formula, case, functional, remark, length of the shortest aluminum–oxygen bond [Å], maximum Al–O bond length [Å], surface–adsorbate Al–N bond length [Å]
clean (0001) face of Al2O3 in the alpha phase, "surface Al atom (bonded to 3 O, and to N of the adsorbate; 0.4 Å above the adsorbate-free surface's top heavy atom) beside reacted SiH3(NiPr2) (split into C6H16NSi (on Al and O) and H (on Al)), areal coverage of 0.73 per square nanometer", r2SCAN+rVV10, other products may be lower, 1.69, 1.85, 1.99